First-principles data

low-density a-InGaZnO<sub>4</sub> (ρ = 4.75 g/cm³), O atom (bonded to 2 In and 1 Ga; 3.63 Å from the defect) at an O vacancy (charge +2; the missing O was bonded to 3 In; nearest metals In at 2.4 Å, In at 2.6 Å, In at 2.9 Å, Zn at 3.1 Å and In at 4.0 Å) by HSE06 on r2SCAN geometries (remark: such values missed their lab check; a learned potential made the glass; the sign means little, as η is near 1) → quadrupole coupling C_Q of ¹⁷O 4.36 MHz